crystal  system  theory  remark  equilibrium trap charge state with the Fermi level at Ev of GaAs [e]  lowest-energy charge state with the Fermi level at the GaAs CBM [e]
As dangling bond (backed by two Ga and one As) with O in place of the As near the interface of Al2O3 on As-terminated GaAs(001)  1.2 Å into the GaAs from interface 2, the lower As-terminated (001) face of GaAs against Al2O3  TASK  one site in one model; shallow levels aren't counted  -1  -2